LiAg2CoF6 (C2/m, No. 12) by r2SCAN+U => highest magnetic moment on any atom 3.12 μ_B